Calculated properties

| Crystal | Symmetry | System | Method | Remark | Result |
|---|---|---|---|---|---|
| reaction Ir(EtCp)(cod)* → Ir(EtCp)* + cod* on Ir(211) precovered with 7.7 O per nm² | - | 1.82 nm² cell, cod: 1,5-cyclooctadiene | RPBE//rev-vdW-DF2 | the clean surface was searched harder than the layer; it binds differently on the clean surface | ΔΔE_TS (covered − clean, each vs. gas phase) 1.57 eV |
| amorphous La2Hf2O7 | - | reaction Hf-O + H2 → Hf-H + H-O of one molecule with one Hf-O bond, at one 2.15 Å bond picked for a low transition state and for a low product, with the attacked Hf bonded to 6 O, and the leaving O to 2 Hf and 2 La at angles of 90°, 123° and 126° to the bond | transition-state theory on r2SCAN+rVV10 | not checked against measurements; a learned potential made the glass; other bonds change too; the search is unsure in glasses with a metal; the energy may include a settling of the glass; no tunnelling or back reaction | lg r at 400 °C (reaction frequency r per bond in s⁻¹, gas uptake equilibrated at 1 bar) 2.1; lg r at 900 °C (reaction frequency r per bond in s⁻¹, gas uptake equilibrated at 1 bar) 4.0 |
| gaseous GaH(NH2)2 | - | name: diamidohydridogallium | binary-encounter-Bethe (BEB) theory on Hartree-Fock orbitals with an ωB97M-V threshold | this method missed its lab check | peak electron-impact total ionization cross section (TICS) 8.42 Å² |
| diamond cubic silicon | #227 | arsenic at a substitutional site adjacent to zinc at a substitutional site, spin state with total moment 1 μB for defect charge 0 and 0 μB for defect charge -1 | DD-r2SCAN + one-dimensional multiphonon theory with HSE06 coupling | from an extrapolated curve; other routes probably dominate; such values missed their lab check badly, and real capture can be far faster | σ$_{n}$(T = 300 K) for direct multiphonon capture of an electron at a defect of charge 0 3e-24 cm² |
| diamond-cubic Ge | Fd-3m | vacancy of Ge next to a vacancy of Ge, net spin 1 μB at charge -1 and 2 μB at charge -2 | HISS | the spin is unsure; other motions may carry the capture; the carrier moves to other atoms on the way, and a lower barrier may exist; the carrier changes its orbital on the way; such barriers missed their lab check, and real ones can be far lower | Marcus hole-capture barrier, q = -2 0.50 eV |
| aqueous conversion of [Sn(C6H5O2)(H2O)2]⁺ (distorted seesaw, singlet, ligand bound by 1 phenolic O and 1 phenolic OH, protonated at coordinated phenolic O) to [Sn(C6H5O2)(H2O)3]⁺ (seesaw, singlet, ligand bound by 1 phenolic O, protonated at phenolic O) | - | balanced by liquid water; ligand, in any protonation state: catecholate | LC-ωPBE-D3(BJ)/SMD//B3LYP-D4 with no outer waters | not checked against measurements | standard Gibbs energy change (ΔG°, 25 °C) 22.8 kJ mol⁻¹ |
| gas-phase reaction Fe(CO)4(CNMe) → Fe(CO)4 + CNMe | - | CNMe: methyl isocyanide | a collision-limit estimate on CCSD(T)//PBE0-D3(BJ) | not checked against measurements; a ground state's spin is unsure; a large T1 diagnostic | maximum possible log10 k∞ at 300 °C, k∞ in s⁻¹ -0.2; maximum possible log10 k∞ at 400 °C, k∞ in s⁻¹ 2.7 |
| tungsten disilicide (WSi$_{2}$) | #139 | antimony replacing tungsten | DFT (r2SCAN) | - | q$_{Bader}$(Sb) 0.20 e; Sb magnetic moment 0 Bohr magnetons; trace of the relaxation volume tensor 14.5 Å3; shortest Sb-Si interatomic distance 2.74 angstrom; shortest Sb-W interatomic distance 3.18 angstrom |
| bare TiO$_{2}$ anatase (101) surface | - | surface Ti atom (bonded to 5 O, and to Cl of the adsorbate; 0.6 Å below the adsorbate-free surface's top heavy atom) beside reacted SiCl4 (split into Cl3Si (on O and Ti) and Cl (on Ti)), coverage 0.86 × 10¹⁴ cm⁻² | PBEsol ΔSCF on r2SCAN+rVV10 geometries | its lab check passed, but had no case like this; other products may be lower; less sure for a transition metal in a compound | Ti 2p3/2 core-level shift with respect to the substrate line 0.14 eV |
| bare W(110) | - | C atom (in C5H5Co; bonded to H, 2 C and Co; one of 5 alike) of the adsorbed product of the step CoCp2 → Co(C5H5)* + C5H5*, coverage 0.88 per nm² | r2SCAN on r2SCAN+rVV10 geometries | the product may have lower forms | ground-state Bader charge of C -0.16 e; Bader charge on core-ionised C, counting the hole's positive charge -1.25 e; Bader electrons gained by the adsorbate upon core-hole creation (overestimates the charge transfer) 0.78; CLS_max − CLS_min for C 1s over like atoms (initial state) 0.10 eV |
| α-quartz silicon dioxide | #154 | carbon replacing silicon adjacent to gallium replacing silicon, most stable configuration of each charge state | hybrid DFT (HSE06) | the supercell may bias an open shell's anisotropy; not checked against measurements | formation energy sensitivity to equibiaxial tensile strain in the (001) plane for the defect with charge 0, ∂E$_{form}$/∂ε 9 meV/%; strain derivative of the defect formation energy for uniaxial stress along [100] (tensile strain positive), charge state 0, minimum over defect orientations -35 meV/%; strain sensitivity of the defect formation energy under [100] uniaxial tensile stress, signed maximum over orientations (q = 0) 78 meV/% |
| single Rh dopant replacing a host atom 2.3 Å under the Pd(111) surface | - | - | RPBE on rescaled rev-vdW-DF2 geometries | the same calculation in rev-vdW-DF2 missed its lab check on pure metals | ΔE$_{sub}$ (Rh from Rh(s), Pd to Pd(s)) 0.29 eV; energy change on moving the impurity to this site from an equivalent site 4.5 Å below the surface 0.01 eV |
| Ta$_{4}$N$_{5}$ | #87 | oxygen hopping between interstitial positions, in the direction of most rapid transport, [001] | PBEsol + harmonic transition-state theory on rescaled r2SCAN geometries and vibrations | not checked against measurements; most of the impurity would be trapped at vacancies, so a measured diffusivity would be lower | log₁₀[D(100 °C)/(m² s⁻¹)] -30.8; log₁₀[D(400 °C)/(m² s⁻¹)] -19.9; log₁₀[D(800 °C)/(m² s⁻¹)] -14.8; diffusion E$_{a}$ (local Arrhenius slope, 400 °C) 1.82 eV; log₁₀[D₀/(m² s⁻¹)] at 400 °C -6.2 |
| gas-phase dissociative electron attachment e⁻ + Al(MeCp)Me2 → AlMe2 + MeCp⁻ | - | - | CCSD(T)//ωB97X-D3(BJ) | not checked against measurements | thermochemical threshold at 0 K 1.73 eV |
| β-Si3N4(0001) with 6.0 OH and 6.0 NH per nm² | - | etch step (*N)2SiF2 + HF(g) → (*N)SiF3 + *NH (HF breaking the Si-N back bond; once the site has reacted with 1 HF; the site also has a dative bond to *NH2), 1.50 nm² cell | rev-vdW-DF2//r2SCAN+rVV10 | r2SCAN+rVV10 missed its lab check on barriers; the saddle covers only part of the step; the surface is metastable, as it has a lower form | E(TS) − E(adsorbed reactants) 0.74 eV; transition-state energy relative to the separated reactants 0.06 eV; energy barrier for the reverse reaction 0.90 eV |
| HZO (HfZrO$_{4}$) | #7 | scandium replacing hafnium adjacent to an oxygen vacancy defect, polar orthorhombic phase, Hf and Zr in alternate (001) planes, charge +2, spin 1/2, on the O site with 2 Hf and 1 Zr at a mean 2.11 Å, about C1 symmetry, nucleus: O with 1 Hf at 2.06 Å, 1 Sc at 2.10 Å and 1 Zr at 2.20 Å, 2.72 Å from the atom with the most spin | PBEsol on HSE06 geometries | - | isotropic ¹⁷O HFCC -2.77 MHz; anisotropic ¹⁷O hyperfine coupling constant b (A∥ = a + 2b) -6.34 MHz; Voronoi spin population of the atom 0.039 electrons |